Simulation summary

| Formula | Symmetry | Case | Method | Result |
|---|---|---|---|---|
| BaCdTe<sub>2</sub> | Pnma | treated as non-magnetic | r2SCAN+rVV10 | calculated density 5.80 g/cc; crystal binding energy relative to isolated atoms 3.42 eV per atom |
| Ta<sub>3</sub>NbB<sub>4</sub>S<sub>2</sub> | P3m1 | - | r2SCAN+rVV10 | calculated density 9.32 g/cc; crystal binding energy relative to isolated atoms 7.19 eV per atom; electronic DOS g(E<sub>F</sub>) 0.19 per eV per atom |